First-principles data

Task: estimate the r2SCAN+rVV10 result for a shorted capacitor of tetragonal (P4mm) PbZr0.5Ti0.5O3 (001) between Ir-ended IrAl(001) electrodes (16 cation planes thick, ending in (Zr,Ti)O2 below and PbO above, ordered alloy, CsCl-type IrAl strained to fit the film, abrupt single-domain model, polarized away from the top interface) (remark: not checked against measurements).
Answer: mean out-of-plane polar cation–anion off-centring in the bulk material 0.42 Å

Q: What does r2SCAN+rVV10 give for the CoSi2(001)/Pca2_1-Hf0.5Zr0.5O2(001)/CoSi2(001) junction in short circuit with Si termination of both electrodes (8 cation planes thick, ordered alloy, fluorite-type CoSi2 strained to fit the film, abrupt single-domain model, polarization counted from cubic fluorite, with 1 O added for each outermost cation at its top interface, polarized away from the top interface) (remark: not checked against measurements)?
A: The mean out-of-plane polar cation–anion off-centring in the bulk material is 0.29 Å.